At the HSE12s level, AlGa$_{2}$In$_{4}$As$_{7}$ (C2, #5) (+1.6% equibiaxial strain in (001)) shows a calculated bandgap of 0.78 eV.
According to HSE, HgS (P3m1, #156) has an electron effective mass m* of 0.04 mₑ. Experiment gives HgS (zinc blende, F-43m) an electron mass of 0.05 m_e.
According to GGA-PBEsol, TiCr$_{2}$Te$_{2}$Se$_{2}$ (Cm, #8) has a lattice parameter a of 13.61 Å, a b-axis lattice constant of 3.704 Å, a c of 6.652 Å, a ρ of 6.395 g cm⁻³, an average distance from each atom to its closest neighbor of 2.565 Å and a β (conventional cell) of 119.0 °.
According to optB88-vdW, Sb4As2SeS2 (P-1) (P-1 order) (remark: doubtful: it includes the strain energy of another functional's geometry) has a total-energy difference E − E(ordered C2/m) of -7.495 meV atom⁻¹.
At the r2SCAN+SOC level, InCa$_{5}$ (C2/m, #12) shows a heat of formation of -0.18 eV per atom.
At the SOGGA level, ordered Zr$_{0.5}$Ti$_{0.5}$Ir$_{2}$Cu (P4/mmm, #123) shows a D(E) averaged from about 0.4 eV below to about 0.4 eV above E$_{F}$ of 0.735 states/eV per atom.
According to vdW-DF2, C$_{10}$H$_{18}$Br$_{2}$N$_{4}$S$_{2}$Sn (P$\bar{1}$, #2) (+1.2% [010] uniaxial strain) (remark: doubtful: the cells may differ in a second way, such as a distortion that only some of them made, so their differences needn't come from the stated change) has an orientationally averaged effective hole mass (harmonic average) of 4.302 mₑ.
According to rMS-RPBEl, Nb4Ge3 (I4/mmm) (on the lattice of Nb4Sn3) has a D(E) averaged from about 0.2 eV below to about 0.2 eV above E$_{F}$ of 0.745 states/eV per atom.
At the MACE-MPA-0 (machine-learned potential) level, Ba2Bi2S7 (Imma) shows a frequency of the lowest Γ-point optical mode (negative values denote imaginary frequencies) of -186.9 cm-1.
At the EAM (force field) level, AlAu$_{8}$ (C2/m, #12) shows a cell volume per atom of 17.0 Å3/atom.
At the rev-vdW-DF2 level, CrW$_{2}$Se$_{4}$Te$_{2}$ (P3m1, #156) (+0.75% equibiaxial strain in (0001)) shows a cell volume per atom of 22.5 Å3/atom.
According to PBEsol+DMFT, GaV$_{3}$C (Pm$\bar{3}$m, #221) (with the lattice vectors of Ti$_{3}$GaC) has a largest persistent d-electron local moment in the paramagnet of 0.732 Bohr magnetons, a largest instantaneous d-electron local moment of 2.006 Bohr magnetons and a mass enhancement factor of 1.733.
At the r²SCAN level, VB$_{2}$ (R$\bar{3}$m, #166) (with the lattice vectors of CrB$_{2}$) shows a calculated bandgap of 0.00 eV. Experiment gives unstrained VB2 (phase not stated) a band gap of 0 eV (metallic, no gap).
At the r2SCAN+D3(BJ)-ATM level, Ge$_{2}$H$_{6}$O$_{2}$Te (Cmcm, #63) shows a heat of formation of 0.01 eV per atom.
At the GGA-PBEsol level, NiAuAgSn2 (P3m1) (on the lattice of PdAuAgSn2) shows a D(E) averaged from about 0.2 eV below to about 0.2 eV above E$_{F}$ of 0.340 states/eV per atom.
According to LDA, HfMnAuRh (F-43m) has a D(E) averaged from about 0.2 eV below to about 0.2 eV above E$_{F}$ of 0.760 states/eV per atom, an average Fermi velocity of 5.012 10⁵ m/s, a spin polarization P close to the Fermi level of -23.03 % and a largest single-site spin moment (m$_{max}$) of 3.761 Bohr magnetons.
At the optB88-vdW level, NbW5Mo2 (I4/mmm) shows a D(E) averaged from about 0.4 eV below to about 0.4 eV above E$_{F}$ of 0.476 states/eV per atom.
According to BLYP, ordered SnCd$_{1.5}$Hg$_{1.5}$SeTe$_{3}$ (P1, #1) has a calculated bandgap of 0.43 eV.
At the HSE level, stannite Cu2HgGeS4 (I-42m) shows a lattice parameter a of 5.519 Å, a c of 10.60 Å, a ρ of 5.437 g cm⁻³, an average distance from each atom to its closest neighbor of 2.303 Å, a smallest first-neighbour distance of copper of 2.329 Å and a first-shell Cu bond distance (max.) of 2.329 Å. Experiment gives it a = 5.49, c = 10.55 Å (stannite, 300 K) and a density of 5.5339 g/cm³ (low-temperature tetragonal, calculated from X-ray cell).
According to HSEsol, LaCsSi$_{2}$O$_{6}$ (P4/mmm, #123) (with the lattice vectors of CsLaGe$_{2}$O$_{6}$) has a calculated bandgap of 1.71 eV.
At the r²SCAN level, NbZn4 (R-3m) shows a D(E) averaged from about 0.2 eV below to about 0.2 eV above E$_{F}$ of 0.457 states/eV per atom.
At the GGA-PBEsol level, Cu$_{7}$Co (P2/m, #10) (with the lattice vectors of AgCu$_{7}$) shows a D(E) averaged from about 0.2 eV below to about 0.2 eV above E$_{F}$ of 0.602 states/eV per atom, a spin polarization P close to the Fermi level of -49.09 % and a largest single-site spin moment (m$_{max}$) of 1.434 Bohr magnetons.
At the rVV10 level, Al2B4N3As3 (Amm2) (on the lattice of Ga2B4N3As3) shows an orientationally averaged effective hole mass (harmonic average) of 0.429 mₑ.
According to vdW-DF-cx, Ni$_{4}$LaCaAs$_{4}$ (P4/mmm, #123) has a D(E) averaged from about 0.2 eV below to about 0.2 eV above E$_{F}$ of 0.510 states/eV per atom.
According to vdW-DF-cx, Sr$_{2}$SH$_{2}$ (P$\bar{3}$m1, #164) (applied [1$\bar{1}$00]–[0001] shear of +4.5%) has an energy relative to the unstrained structure of 4.297 meV atom⁻¹ and a shear stress τ of 1.470 GPa.
According to WC, Sn$_{4}$PbO$_{9}$ (C2, #5) has a cell volume per atom of 15.6 Å3/atom.
According to HSE, GaAuS$_{2}$ (I$\bar{4}$2d, #122) (remark: doubtful: two programs disagree under PBEsol) has a RI at 589 nm of 2.763, an imaginary refractive index (589 nm) of 0.208 and an imaginary refractive index (193 nm) of 1.346.
At the PET-OMAD-S (machine-learned potential) level, CuPdZr$_{2}$ (P4/mmm, #123) shows a cell volume per atom of 17.4 Å3/atom.
According to rev-vdW-DF2, SnPtHfS$_{6}$ (Cm, #8) has a heat of formation of -0.88 eV per atom.
According to r2SCAN+rVV10, SnHgSeTe (P4/mmm, #123) has a ρ of 8.024 g cm⁻³, an average distance from each atom to its closest neighbor of 2.957 Å, a lattice parameter a of 4.181 Å, a c of 6.224 Å and a minimum nearest-neighbour distance for Hg of 2.957 Å.
According to GLLB-SC, PbSrH$_{2}$O$_{2}$ClBr (P3m1, #156) (+1.6% [11$\bar{2}$0] uniaxial strain, lateral dimensions fixed) has an orientationally averaged effective hole mass (harmonic average) of 2.194 mₑ.
At the r²SCAN level, NiCrW (Imma, #74) (+2% equibiaxial strain in (010)) shows a D(E) averaged from about 0.2 eV below to about 0.2 eV above E$_{F}$ of 1.117 states/eV per atom and a ⟨σ$_{∥}$⟩ (tension positive) of 7.529 GPa.